{"formula": "Ti2TaC2N", "sg": "I4mm", "xc": "PET-OMat-S (machine-learned potential)", "stiffness matrix element C44 [GPa]": 150.6}
{"formula": "Ga4BAs2Sb3", "sg": "R3m", "xc": "PET-MAD-S 1.6 (machine-learned potential)", "stiffness matrix element C44 [GPa]": 35.48}
{"formula": "TiCu", "sg": "R-3m", "xc": "EAM (force field)", "remark": "doubtful: it relaxed to a cell whose proportions differ from the given one's by over 8%", "stiffness matrix element C44 [GPa]": 32.55}
{"formula": "Ba2ZrSnO6", "sg": "P4/mmm", "xc": "rigid-ion Morse (force field)", "stiffness matrix element C44 [GPa]": 89.48, "Poisson's ratio (Voigt–Reuss–Hill average)": 0.252, "polycrystalline P-wave velocity [km/s]": 6.692, "transverse sound velocity vt of the polycrystalline aggregate [km/s]": 3.851, "θD from the mean sound velocity [K]": 523.0}